DFT results

Formula, Symmetry, Case, Method, Remark, Result
trigonal Ag₂TcF₆, "P-3m1, No. 164", -, GGA-PBEsol, -, enthalpy of formation -1.42 eV atom⁻¹
rhombohedral Sc₃Ga₂Al₂N₇, "R3m, No. 160", -1.2% axial strain in the [11-20] direction, r²SCAN+D3(BJ)-ATM, doubtful, CBM effective mass 0.44 m0